Simulation summary

Compound  Symmetry  Functional  Mean Zn-site bond distance (CN = 14) [Å]
Ga<sub>4</sub>Pt<sub>2</sub>Zn<sub>3</sub>  C2/m, No. 12  DFT (r2SCAN)  2.995